DFT results

1. bare Cu(111) slab, MoO2Cl2 adsorbed on a full inhibitor layer of ethanol (bound by EtOH → C2H5O* + ½ H2; 4.7 per nm²), 1.48 nm² supercell: transition-state theory on r2SCAN+rVV10 (remark: not checked against measurements; the inhibitors move aside, over an unknown barrier; with estimated vibrations) Arrhenius activation energy Ea,des for desorption of the intact molecule, T = 400 °C 1.96 eV, lg(A/s⁻¹) for desorption of the undissociated molecule, T = 400 °C 17.4, log10 of the molecular desorption rate constant in s⁻¹ at 250 °C -1.5, log10 of the molecular desorption rate constant in s⁻¹ at 400 °C 2.8, log10 of the molecular desorption rate constant in s⁻¹ at 550 °C 5.4
2. OH-terminated amorphous SiO2 (4.1 OH nm⁻²), B atom (in BF2; bonded to 2 F, and to O of the surface) of reacted BF3 (split into BF2 (on O) and F (on Si)), surface coverage 0.69 nm⁻²: r2SCAN ΔSCF on r2SCAN+rVV10 geometries (remark: not checked against measurements; one small patch, and a learned potential made the glass; the surface is metastable, as it has a lower form; other products may be lower) B 1s binding energy shift relative to B bonded to 3 F in gas-phase BF3 -2.23 eV, initial-state contribution to the B 1s core-level shift relative to B bonded to 3 F in gas-phase BF3 -0.51 eV, final-state component ΔE_final of the B 1s shift from B bonded to 3 F in BF3 gas -1.72 eV
3. InGaZnO4 (amorphous, low density, 5.24 g/cm³), O atom (bonded to 2 In and 1 Zn at 1.96 to 2.12 Å), pristine, quenched model 1: r²SCAN (remark: such values missed their lab check; a learned potential made the glass) nuclear quadrupole coupling constant C_Q of ¹⁷O 4.85 MHz, EFG tensor asymmetry 0.50
4. non-crystalline In–Ga–Zn oxide with [In]:[Ga]:[Zn] = 3:2:1, O atom (bonded to 3 In and 1 Ga; 2.65 Å from the defect) at interstitial H (charge -1; as H on metal; nearest metals In at 1.9 Å, In at 2.0 Å, Ga at 2.8 Å, Ga at 3.0 Å and In at 3.5 Å): r²SCAN (remark: such values missed their lab check; a learned potential made the glass; the structure isn't a minimum in HSE06; usually not the lowest form at this charge) nuclear quadrupole coupling constant C_Q of ¹⁷O -1.91 MHz, EFG tensor asymmetry 0.67
5. monoclinic HfO2, Hf vacancy, net spin moment: 1 μB for charge +1, 0 μB for charge 0: HSE06 (remark: the same atoms are lower as another defect; such barriers missed their lab check, and real ones can be far lower) classical thermal barrier for electron capture from the 1D configuration-coordinate model, starting charge state +1 1.62 eV
6. Si(111), with one H on each top Si atom, then modified (added HF: 1.7 per nm²), recoil ejection of SiHF2 from the surface, kick along the outward normal to the group SiHF2 as a whole, which has 1 Si-Si bond to the surface and whose Si lies 0.65 Å below the highest atom, 1.15 nm² cell at 0 K: RPBE on r2SCAN geometries (remark: the same calculation in r2SCAN missed its lab check on differences between elements' cohesive energies) E_removal (neutral SiHF2 to infinite separation, unrelaxed) 2.60 eV
7. β-Ga2O3 in C2/m, complex formed by substitutional Li on the Ga site and substitutional Cl on the O site, most stable geometry for each charge state: HSE06 (remark: not checked against measurements) lowest principal value of the defect elastic dipole, q = -1, Fermi energy at the valence-band maximum (expansion positive) 7.2 eV, middle eigenvalue of the elastic dipole tensor, charge state -1, EF at the valence band maximum (positive for lattice expansion) 9.8 eV, highest elastic dipole principal value for the defect with charge -1, Fermi level at the top of the valence band (expansion positive) 10.8 eV
8. CHCHC(O)CHCCHC on the (111) surface of nickel: rev-vdW-DF2 q_ads (Bader) -1.42 e, change in work function due to adsorption of one adsorbate per 0.85 nm² -0.63 eV, highest harmonic wavenumber of the adsorbate 3029 1/cm
9. deposition of molybdenum on Mo(110) by thermal ALD cycles of MoOF4/AlH3(N(CH3)3), doses: 10 Pa for 2 s then 100 Pa for 10 s, with 5 s purges: a mean-field microkinetic model on optB88-vdW//rev-vdW-DF2 (worse than guessing on published processes) (remark: this model missed its lab check; some by-products' volatility is assumed; saturation is unsure, as dense layers rebuild the surface; the cycles deposit an excess of the co-reactant's metal, off the film's composition, with solid Al2O3 favoured; the co-reactant alone keeps depositing its own metal) net Mo atom uptake per ALD cycle at 400 °C 0.33 atoms/nm²
10. non-crystalline In–Ga–Zn oxide with [In]:[Ga]:[Zn] = 5:1:6, O atom (neighbours Zn at 1.90 Å (which has 3 O), Zn at 1.90 Å (4 O), In at 2.06 Å (6 O); 3.2 Å from the defect) at an O vacancy holding one H (charge -1; as H on metal; the missing O was bonded to 1 In, 1 Ga and 1 Zn; nearest metals In at 1.7 Å, In at 2.0 Å, In at 2.3 Å, Zn at 2.3 Å and Zn at 3.7 Å): r²SCAN (remark: such values missed their lab check; a learned potential made the glass; the structure isn't a minimum in HSE06; metals trap two of the electrons, and in HSE06 such forms are almost never as stable as charge +1) nuclear quadrupole coupling constant C_Q of ¹⁷O 4.39 MHz, EFG tensor asymmetry 0.56
11. 3C-SiC in F-43m, substitutional Pb on the C site, neutral, defect concentration 1 × 10²⁰ cm⁻³: PBEsol (partly with r2SCAN force constants) + T-matrix and Boltzmann transport (remark: the same calculation in r2SCAN missed its lab check) avg. phonon-defect scattering rate (ΔIFC only, f = 2 THz) 0.14 ns⁻¹, avg. phonon-defect scattering rate (ΔIFC only, f = 3 THz) 0.80 ns⁻¹, avg. phonon-defect scattering rate (ΔIFC only, f = 4 THz) 3.5 ns⁻¹, avg. phonon-defect scattering rate (ΔIFC only, f = 6 THz) 66 ns⁻¹, avg. phonon-defect scattering rate (ΔIFC only, f = 8 THz) 180 ns⁻¹, avg. phonon-defect scattering rate (ΔIFC only, f = 12 THz) 110 ns⁻¹
12. breaking of the silicon-silicon bond in Si(SiH3)2F-SiH3 (a molecular model of silicon) by HF under aqueous conditions, 3 additional explicit water molecules, 1 M etchant, associative mechanism: DLPNO-CCSD(T)/CBS//B3LYP-D4 plus ωB97M-V/SMD solvation (remark: this method missed its lab check) ΔG of the reactant complex vs. separated reactants (25 °C) 33.0 kJ mol⁻¹, free energy of the adduct intermediate relative to the isolated reactants at 25 °C 54.6 kJ mol⁻¹, relative free energy of the product complex (PC) at 25 °C, with the sum of the isolated reactants set to zero -68.1 kJ mol⁻¹
13. gas-phase reaction SnH3Et → SnH2Et + H: ωB97M-V//PBE0-D3(BJ) BDE at 298 K 317.2 kJ mol⁻¹, ΔG (298 K, 1 bar) 282 kJ mol⁻¹, ΔG (500 K, 1 bar) 258 kJ mol⁻¹, ΔG (700 K, 1 bar) 233 kJ mol⁻¹
14. Cu→Ru substitution (Cu in place of Ru) at the Σ3 (111)[1-10] symmetric tilt GB in CsCl-structure RuAl, 0.62 nm² per solute atom: PBEsol (remark: not checked against measurements; the fracture surfaces are metastable) Rice-Wang change in work of separation per solute atom, solute at its most stable site on either fracture surface (negative if embrittling) -1.65 eV
15. bare W(110) slab, reaction [CH3O3S]* + MoCl5 → Cl* + [CH3O3S]MoCl4* at a full inhibitor layer of methanesulfonic acid (bound by MeSO3H → CH3SO3* + ½ H2; 6.1 per nm²), less one molecule per cell,, 1.48 nm² supercell: r2SCAN+rVV10 (remark: not checked against measurements; the reference layer relaxed to a lower form) TS energy relative to separated reactants -0.18 eV, activation barrier from the adsorbed state 2.18 eV, ΔE, separated reactants → adsorbed products -0.69 eV
16. NaCl-type InTe, structure optimized with r2SCAN: LAK + Boltzmann transport with a constant mean free path (remark: not checked against measurements; without dispersion, so weakly bound layers or chains may lie too far apart) transverse ordinary magnetoresistance Δρ/ρ0 (three-axis mean, B × mean free path = 100 T·nm) 0.083 %, transverse ordinary magnetoresistance Δρ/ρ0 (three-axis mean, B × mean free path = 1000 T·nm) 3.8 %, orbital Δρ/ρ (B ∥ I, three-axis average, Bℓ = 100 T nm) 0.023 %, orbital Δρ/ρ (B ∥ I, three-axis average, Bℓ = 1000 T nm) 1.5 %